First-principles data

With PBEsol, we obtain for the (001) surface of ScHf4N4 (I4/m) (9.0 Å film) a surface energy of 1.72 J/m².